Simulation summary

compound, space group, case, theory, result
indium oxide hydroxide(010) slab, Pmn21, -, DFT (r2SCAN), IP 5.52 eV
Sc5Ir4Si10, P4/mbm, -, DFT (r2SCAN), cell volume per atom 16.4 Å³ per atom
PtAuGaSi, Pmn21, -, DFT (r2SCAN), shear modulus μ 41 GPa; E-modulus 112 GPa
MgSc2Zr2N5, I4/mmm, -, DFT-PBEsol, magnetization M 0.00 μB per atom
ordered Ba0.5Sr0.5O, P4/mmm, Na_{Sr} center, "r²SCAN, against HSE06's band edges", depth of the impurity acceptor level above the top of the valence band 0.25 eV; ionisation energy of the defect's deepest level with respect to the closer band edge 0.25 eV
KNbO2, P-6m2, -, G0W0 with the Bethe-Salpeter equation (from r²SCAN), lowest zero-momentum exciton energy EX (G0W0/BSE) 2.08 eV; calculated Eb of the optical-gap exciton 0.20 eV
Li3AlB6C6, P-31m, -, r²SCAN+rVV10, shear modulus μ 127 GPa; E-modulus 308 GPa
beryllium silicon nitride, Pca21, -, DD-r²SCANH, offset of the lowest direct gap above the band gap computed with DD-r²SCANH 0.00 eV
La12Mo11O36, P-1, "ion: Cu, by: interstitial, directions: 1", "r²SCAN+U (on a learned potential's structures, which DFT didn't relax again where its forces were small, with any size correction from that potential's own relaxations)", interstitial Cu migration barrier along the lowest-energy path 3.42 eV
ordered In1.5Ga0.5O3, R3, -, DFT (r2SCAN), ρ_calc 7.13 g/cm^3; energy relative to competing phases 43 meV per atom; atomisation energy per atom 4.58 eV per atom
Li2ZnSnS4, Pc, (010) surface, DFT (r2SCAN), surface energy σ 0.36 J/m2
Th2Ni2Bi(221) slab, P4/mbm, spin polarisation off, DFT (r2SCAN), surface energy σ 1.13 J/m2